Calculated properties

- HfZnO3 (R3c, No. 161), [1-100] axis strained uniaxially by -0.75%: HISS calculated band gap Eg 6.39 eV